Calculated properties

Compound & System & Theory & Remark & Result \\
\hline
CuAu-ordered GaAlAs$_2$ & Mo$_{\mathrm{Ga}}$ center, an ordered alloy & HSE06 & - & zero phonon line (hole capture at charge 0) 0.99 eV; relaxation energy (hole capture at charge 0) 0.11 eV; emission peak if radiative (hole capture at charge 0) 0.88 eV; emission width at 300 K (hole capture at charge 0) 0.18 eV \\
sinoite (Si$_2$ON$_2$) & Ta$_{\mathrm{Si}}$ center & DD-RSH-CAM & this method missed its lab check on levels & zero phonon line (hole capture at charge 0) 4.66 eV; relaxation energy (hole capture at charge 0) 1.01 eV; mean phonon energy (hole capture at charge 0) 105 meV; lower bound on the Huang Rhys factor (hole capture at charge 0) 9.6; classical barrier to nonradiative capture (hole capture at charge 0) 3.32 eV; emission peak if radiative (hole capture at charge 0) 3.65 eV \\
α-Si$_3$N$_4$ & Ta$_{\mathrm{i}}$ center & DD-RSH-CAM & a lower state may be missing; this method missed its lab check on levels & zero phonon line (electron capture at charge +2) 3.83 eV; relaxation energy (electron capture at charge +2) 0.58 eV; mean phonon energy (electron capture at charge +2) 86 meV; lower bound on the Huang Rhys factor (electron capture at charge +2) 6.7; classical barrier to nonradiative capture (electron capture at charge +2) 4.58 eV; emission peak if radiative (electron capture at charge +2) 3.25 eV \\
AlAs & Fe$_{\mathrm{Al}}$ center & r2SCAN with HSE06 band edges & this method missed its lab check on levels & zero phonon line (hole capture at charge -1) 1.24 eV; relaxation energy (hole capture at charge -1) 0.10 eV; emission width at 300 K (hole capture at charge -1) 0.17 eV \\